DFT results

Electrons in MgBeTe2 (P-4m2) was studied in HSE06+SOC, where its Seebeck coefficient S at T = 600 K and doping concentration 1e+18 cm⁻³ equals -613 μV/K, its Seebeck coefficient S at T = 600 K and doping concentration 1e+19 cm⁻³ equals -416 μV/K, its Seebeck coefficient S at T = 600 K and doping concentration 1e+20 cm⁻³ equals -226 μV/K and its Seebeck coefficient S at T = 600 K and doping concentration 1e+21 cm⁻³ equals -83 μV/K.
Within r2SCAN+SOC, electrons in NH6PO4 (I-42d) is found to have a Seebeck coefficient S at T = 600 K and doping concentration 1e+18 cm⁻³ of -498 μV/K, a Seebeck coefficient S at T = 600 K and doping concentration 1e+19 cm⁻³ of -303 μV/K and a Seebeck coefficient S at T = 600 K and doping concentration 1e+20 cm⁻³ of -127 μV/K.